crystal & space group & case & method & remark & result & experiment \\
\hline
Sc4Ni8Pt8ZnAu3 & Fmm2 & - & r²SCAN & - & volume 14.8 Å³/atom & - \\
HgSe (mercury selenide) & Pnma & two-dimensional crystal, 1-layer slab & r2SCAN+rVV10 & - & computed smallest direct gap 1.278 eV & bulk HgSe (F-43m): band gap = 0.0 eV (zero-gap material) \\
Cr3Si-type V₃Pt & - & aluminum replacing platinum (Al_Pt), 12.5% Al doping & MN12-L & - & density of states within about 0.4 eV of the Fermi level 0.926 states/eV per atom & - \\
Ta3NbV2C6 & P3m1 & W substituting for V (site 2 of 2), 1 in 8 & HSE & - & substitution energy 1.13 eV & - \\
In₃GaP₃As & Amm2 & titanium replacing gallium (Ti_Ga), 1 out of 4 & r2SCAN+D3(BJ)-ATM & - & net spin moment of the cell 1 μB; largest spin moment on one atom 0.803 μB & - \\
ZrV3Mo2N6 & P3m1 & neutral V vacancy (site 2 of 3), 48-atom cell, from the pure elements & r2SCAN+SOC & doubtful: it includes the strain energy of another functional's geometry & formation energy 3.03 eV & - \\
HfSn₃O₈ (hafnium tin oxide) & P2 & nitrogen replacing oxygen (N_O) (site 4 of 4), 1 out of 16 & HSE & - & computed widest gap near the Fermi level 3.223 eV; computed gap between filled and empty levels 3.223 eV; net spin moment of the cell 1 μB; largest spin moment on one atom 0.775 μB & - \\
TiNbCAs & P6₃mc & neutral arsenic self-interstitial (Asᵢ), 32-atom supercell, referenced to the pure elements & MS2 & doubtful: it includes the strain energy of another functional's geometry & formation energy 5.28 eV & - \\
KNaRu2O6 & C2/c & Ba substituting for K, 1 in 4 & GGA-PBEsol & not the ground state & largest spin moment on one atom 0.422 μB & - \\
Sc-Mn-Rh compound Sc₂MnRh₃ & Cmmm & (0 1 0) surface plane, 19.7 Å thick film & GGA-PBEsol & - & surface energy 1.88 J/m2 & - \\
Ru₄PdSi₅ (ruthenium palladium silicide) & P4/mmm & (1 1 0) surface plane, 8.3 Å thick film & HISS & doubtful: it includes the strain energy of another functional's geometry & surface energy 1.64 J/m2 & - \\
Heusler HfPd2Sn & Fm-3m & (110) surface, 4.6 Å film & optB88-vdW & - & density of states within about 0.2 eV of the Fermi level 0.719 states/eV per atom & - \\